According to r2SCAN with HSE06's shift, amorphous Ca50Si50 oxynitride with 36% N (remark: a learned potential made the glass) has a theoretical Tauc optical gap of 4.652 eV and an index of refraction (n) for 633 nm light of 1.822.
According to r2SCAN with HSE06's shift, melt-quenched amorphous aluminum tantalum titanium oxide (Al0.7Ta0.24Ti0.06O1.77) (remark: a learned potential made the glass) has a theoretical Tauc optical gap of 4.710 eV and an index of refraction (n) for 633 nm light of 1.851.
At the r2SCAN with HSE06's shift level, melt-quenched amorphous hafnium titanium aluminum oxide (Hf0.51Ti0.27Al0.22O1.89) (remark: a learned potential made the glass) shows a theoretical Tauc optical gap of 4.286 eV and an index of refraction (n) for 633 nm light of 2.096.
At the r2SCAN with HSE06's shift level, melt-quenched amorphous tin aluminum tungsten oxide (Sn0.66Al0.27W0.07O1.935) (remark: a learned potential made the glass) shows a theoretical Tauc optical gap of 3.129 eV and an index of refraction (n) for 633 nm light of 1.974.
At the r2SCAN with HSE06's shift level, melt-quenched amorphous lanthanum aluminum silicon oxide (La0.68Al0.21Si0.11O1.555) (remark: a learned potential made the glass) shows a theoretical Tauc optical gap of 5.371 eV and an index of refraction (n) for 633 nm light of 1.937.
According to r2SCAN with HSE06's shift, melt-quenched amorphous Se-Ge-S (38 at.% Ge and 8 at.% S, balance Se) (remark: a learned potential made the glass; this method failed a lab check: Tauc gap, between like materials) has a theoretical Tauc optical gap of 1.446 eV.
At the r2SCAN with HSE06's shift level, amorphous Si75Zr16P9 oxide (remark: a learned potential made the glass) shows a theoretical Tauc optical gap of 6.335 eV and an index of refraction (n) for 633 nm light of 1.547.
According to r2SCAN with HSE06's shift, melt-quenched amorphous Si23.3Al13.1O58.5N5.1 (remark: a learned potential made the glass) has a theoretical Tauc optical gap of 6.248 eV and an index of refraction (n) for 633 nm light of 1.594.
According to r2SCAN with HSE06's shift, melt-quenched amorphous yttrium zirconium hafnium tantalum oxide (Y0.65Zr0.19Hf0.1Ta0.06O1.705) (remark: a learned potential made the glass) has a theoretical Tauc optical gap of 5.182 eV and an index of refraction (n) for 633 nm light of 2.045.
According to r2SCAN with HSE06's shift, melt-quenched amorphous hafnium silicon tantalum oxide (Hf0.56Si0.32Ta0.12O2.06) (remark: a learned potential made the glass) has a theoretical Tauc optical gap of 5.262 eV and an index of refraction (n) for 633 nm light of 1.875.
According to r2SCAN with HSE06's shift, melt-quenched amorphous Se-Sn (14 at.% Sn, balance Se) (remark: a learned potential made the glass; this method failed a lab check: Tauc gap, between like materials) has a theoretical Tauc optical gap of 1.198 eV.
At the r2SCAN with HSE06's shift level, melt-quenched amorphous silicon boron oxide (Si0.75B0.25O1.875) (remark: a learned potential made the glass) shows a theoretical Tauc optical gap of 8.294 eV and an index of refraction (n) for 633 nm light of 1.458.
At the r2SCAN with HSE06's shift level, amorphous Si18Ga16As6Te60 (remark: a learned potential made the glass; this method failed a lab check: Tauc gap, between like materials) shows a theoretical Tauc optical gap of 0.957 eV.
At the r2SCAN with HSE06's shift level, melt-quenched amorphous Se-Te-Ge (30 at.% Te and 23 at.% Ge, balance Se) (remark: a learned potential made the glass; this method failed a lab check: Tauc gap, between like materials) shows a theoretical Tauc optical gap of 1.212 eV.
At the r2SCAN with HSE06's shift level, melt-quenched amorphous IGTO (Sn:Ga:In = 73:17:10) (remark: a learned potential made the glass) shows a theoretical Tauc optical gap of 2.324 eV and an index of refraction (n) for 633 nm light of 2.047.
At the r2SCAN with HSE06's shift level, melt-quenched amorphous aluminum zirconium barium oxide (Al0.5Zr0.35Ba0.15O1.6) (remark: a learned potential made the glass) shows a theoretical Tauc optical gap of 5.463 eV and an index of refraction (n) for 633 nm light of 1.887.